Computed values

| formula | symmetry | method | ω_p [eV] | rms band velocity at the Fermi level [×10⁵ m/s] | interconnect figure of merit ρλ [×10⁻¹⁶ Ω m²] | lowest plasma frequency ω_p [eV] | plasma frequency along the direction where it is highest [eV] | ρλ product along the best axis [×10⁻¹⁶ Ω m²] |
|---|---|---|---|---|---|---|---|---|
| LaPt3 | R-3m | r2SCAN | 2.72 | 2.57 | 19.0 | 2.17 | 2.95 | 16.3 |
| Y2Ru2Si2C | C2/m | r2SCAN | 2.81 | 3.54 | 24.7 | 2.52 | 3.18 | 20.1 |
| Sr3Pt2Sb3 | Cmcm | r²SCAN+rVV10 | 2.71 | 5.25 | 37.0 | 2.20 | 3.38 | 25.5 |
| V2PtN | R-3m | r2SCAN | 5.02 | 4.25 | 8.70 | 2.99 | 5.77 | 6.60 |
| TiNb2Zn6 | P6/mmm | r2SCAN | 3.02 | 3.58 | 20.1 | 2.24 | 4.17 | 11.4 |
| Sc2CSb | R-3m | r2SCAN | 4.41 | 6.97 | 21.2 | 1.27 | 5.32 | 15.0 |
| Mn5Rh6Ga | Immm | r2SCAN | 2.54 | 2.72 | 22.3 | 2.45 | 2.71 | 20.5 |
| La2SnAs4 | P-4m2 | r²SCAN+rVV10 | 3.65 | 7.21 | 29.4 | 1.72 | 4.30 | 22.4 |